{"compound": "LiScW2O8", "space_group": "C2/c", "method": "r²SCAN", "formation energy [eV atom⁻¹]": -2.72}
{"compound": "Zn6Ag6Mg", "space_group": "No. 71", "system": "(011) slab", "method": "r²SCAN", "γ_surf [J/m^2]": 1.05}
{"compound": "CuAlTe2", "space_group": "I-42d", "method": "GGA-PBEsol", "magnetization M [μB per atom]": 0.00}
{"compound": "kesterite ZnCu2GeTe4", "system": "(101) slab", "method": "r2SCAN+rVV10", "γ_surf [J/m^2]": 0.55}
{"compound": "ScBaO3", "space_group": "No. 221", "method": "r²SCAN", "bulk modulus K [GPa]": 127}
{"compound": "Ru14Zr42O14Se", "space_group": "No. 1", "system": "non-spin-polarized", "method": "r²SCAN", "mean atomic volume [Å³ per atom]": 17.0}
{"compound": "perovskite-type YRh3B", "space_group": "Pm-3m", "system": "(111) surface", "method": "r²SCAN", "work function Φ [eV]": 4.51}
{"compound": "Bi4Si3O12", "space_group": "No. 220", "system": "(110) slab", "method": "r2SCAN+rVV10", "electron affinity (semilocal DFT) [eV]": 2.12, "depth of the valence band maximum below the vacuum level in semilocal DFT [eV]": 6.67}
{"compound": "2-MnP4", "space_group": "P-1", "method": "DD-r2SCANH", "calculated electronic band gap [eV]": 1.04, "measured": "MnP4 (monoclinic 8-layer (8L), C2/c): band gap = 0.28 eV (single crystal, thermal gap, twice the resistivity activation energy, resistivity vs temperature)"}
{"compound": "RbAgHfTe3", "space_group": "P21/m", "method": "a fit to the RPA's screening (on r2SCAN's bands)", "screening parameter μ [Å⁻¹]": 1.19}
{"compound": "Ga2ZnGeN4", "space_group": "No. 31", "method": "r2SCAN, for its lowest face", "surface energy [J/m^2]": 1.68, "ionisation potential (IP) of the facet [eV]": 5.91}
{"compound": "ZrHf2N4", "space_group": "No. 62", "method": "r²SCAN", "mean atomic volume [Å³ per atom]": 11.6}
{"compound": "Ba5Si8O21", "space_group": "No. 15", "system": "(100) slab", "method": "r²SCAN", "γ_surf [J/m^2]": 0.79}
{"compound": "AlLiGeSe4", "space_group": "No. 82", "method": "r²SCAN", "shear modulus [GPa]": 18, "E-modulus [GPa]": 44}
{"compound": "Al8Mn4Y", "space_group": "No. 139", "method": "r²SCAN", "bulk modulus K [GPa]": 96}
{"compound": "Mo2O3", "space_group": "No. 167", "system": "transition: Néel", "method": "r2SCAN+U fit to orders, Monte Carlo", "Néel point from a spin-model fit to magnetic orders [K]": 771}
{"compound": "Nb5Pt3", "space_group": "P63/mcm", "method": "r²SCAN", "mean atomic volume [Å³ per atom]": 17.5}
{"compound": "Sr24Nb15O64As", "space_group": "No. 160", "method": "HSE06", "calculated SOC-corrected band gap [eV]": 5.83}
{"compound": "CuPdSr2", "space_group": "No. 194", "method": "r2SCAN+rVV10", "shear modulus [GPa]": 11, "E-modulus [GPa]": 29}
{"compound": "FeInB2O6", "space_group": "No. 148", "system": "neutral O vacancy defect (Vac_{O})", "method": "r2SCAN+U", "net moment change per monovacancy (ΔM_vac) [μ_B]": 2}
{"compound": "Au3Pd", "space_group": "No. 139", "method": "r²SCAN", "magnetization M [μB per atom]": 0.00}
{"compound": "Cd15BeO16", "space_group": "Im-3m", "system": "no spin", "method": "HSE06", "formation energy [eV atom⁻¹]": -1.04}
{"compound": "BiLa6O12", "space_group": "No. 148", "method": "r²SCAN", "calculated density [g/cm³]": 6.51, "energy relative to the most stable decomposition products [meV per atom]": 36, "E_coh [eV atom⁻¹]": 6.28, "total density of states (TDOS) at E_F [per eV per atom]": 0.51}
{"compound": "LaWN3", "space_group": "R3c", "method": "HSE06", "mean atomic volume [Å³ per atom]": 12.8}
{"compound": "CrNiAg2F7 weberite", "method": "r2SCAN+U", "remark": "the magnetic order is undecided", "magnetization M [μB per atom]": 0.09}
{"compound": "SmTlTe2", "space_group": "No. 166", "system": "(0001) slab", "method": "r2SCAN+rVV10", "remark": "4f levels left out", "electron affinity (semilocal DFT) [eV]": 2.79, "depth of the valence band maximum below the vacuum level in semilocal DFT [eV]": 3.49}
{"compound": "BaUO3", "space_group": "Pnma", "method": "r2SCAN+rVV10", "formation energy [eV atom⁻¹]": -3.45, "measured": "BaUO3 (phase not stated): formation enthalpy = -1690 kJ/mol (298.15 K)"}
{"compound": "BeCd3Te4", "space_group": "No. 215", "method": "HSE06", "calculated E_g^dir [eV]": 2.10, "calculated SOC-corrected band gap [eV]": 1.80}
{"compound": "C6H5N3", "space_group": "No. 11", "method": "r²SCAN", "formation energy [eV atom⁻¹]": 0.13}
{"compound": "NiLuBC", "space_group": "No. 129", "method": "r²SCAN", "bulk modulus K [GPa]": 178}
{"compound": "Hf2ZrP", "space_group": "Cmcm", "method": "r²SCAN", "bulk modulus K [GPa]": 138}
{"compound": "Pd7Au5", "space_group": "C2/m", "system": "(001) surface", "method": "r²SCAN", "γ_surf [J/m^2]": 1.59}